Computed values

r2SCAN gives Rb3LiHg2F9 (P-3m1) a D(EF) with spin-orbit interaction of 0.16 per eV per atom.
r2SCAN predicts that Zr2Ru5GeB2 (P4/mbm) has a mean atomic volume of 13.3 Å^3/atom.
r2SCAN predicts that NbIrSi (Pnma) has a modulus of elasticity in shear of 134 GPa, a Young's modulus of 343 GPa, a Poisson's ratio of 0.28, a ρ of 11.7 g/cm³, a K of 262 GPa and a universal anisotropy index A^U of 0.15.
r2SCAN+rVV10 gives AgHg2I (R3m) a mean atomic volume of 34.1 Å^3/atom.
r2SCAN predicts that YPt3Si (P4mm) has a L* value of 80, an a* coordinate in CIELAB color space of 1, a colour coordinate b* of 5 and a chroma in the CIE L*a*b* colour space of 5.
HSE06 gives Ba2MoO3F4 (Cc) a calculated minimum direct band gap of 4.70 eV and a calculated band-gap energy (incl. SOC) of 4.69 eV.
r2SCAN+rVV10 gives Pb2ScInBr8 (P2/m) a mean atoms-in-molecules (AIM) basin volume for Pb of 26.0 Å^3, a mean atoms-in-molecules (AIM) basin volume for Sc of 10.6 Å^3, a mean atoms-in-molecules (AIM) basin volume for In of 29.7 Å^3 and a mean atoms-in-molecules (AIM) basin volume for Br of 39.1 Å^3.
r2SCAN+rVV10 gives CeCdI6 (P-31m) an ab-plane hole mass of 1.2 mₑ and a mh* (∥ c) of 1.7 mₑ.